Simulation summary

| Formula | Space group | Method | Remark | E_f [eV/atom] |
|---|---|---|---|---|
| Al₂Ga₂InN₅ | Cm | LDA | - | -1.18 |
| Al₂NP | P3m1 | r²SCAN+D3(BJ) | - | -0.86 |
| AlGaMnCr₃ | P4mm | r²SCAN | - | 0.07 |
| MnCo2Pd | P4mm | PBEsol | doubtful: it includes the strain energy of another functional's geometry | 0.09 |
| LuAlO₃ | P3m1 | PBE | doubtful: it includes the strain energy of another functional's geometry | -2.99 |
| Sn₂Mn₃V₃ | Pm | PBE | doubtful: it includes the strain energy of another functional's geometry | -0.02 |
| SiCO4 | Cmmm | SevenNet-l3i5+D3(BJ) (machine-learned potential) | doubtful: it relaxed to a cell whose proportions differ from the given one's by over 8% | -1.30 |
| AgFe₃B₂ | P6₄22 | PBE | - | -0.02 |
| AgH₄InO₄ | P2/m | LDA | doubtful: it includes the strain energy of another functional's geometry | -1.15 |
| FeCo2Pt | Fm-3m | r²SCAN | - | -0.12 |
| Mn2SeTe | P-6m2 | PBE | doubtful | -0.24 |
| Ta₃WS₃Se₅ | Pm | r²SCAN+rVV10 | doubtful: it includes the strain energy of another functional's geometry | -0.96 |